crystal & symmetry & functional & calculated VBM–CBM gap [eV] \\
\hline
triclinic AuGe$_{12}$Si$_{16}$P$_3$ & No. 1 & HSE06 & 0.47 \\